Simulation summary

formula  system  theory  remark  energy relative to AbA BcB stacking [meV per unit cell]  interlayer gap Δz between the interfacial atomic planes [Å]
AbA AbA WSSe bilayer, upper layer Se-W-S and lower layer S-W-Se (bottom to top)  with -4% biaxial strain applied, stacking notation starts at the bottom, capitals mark anions  DFT (LDA)  not checked against measurements  51.22  3.827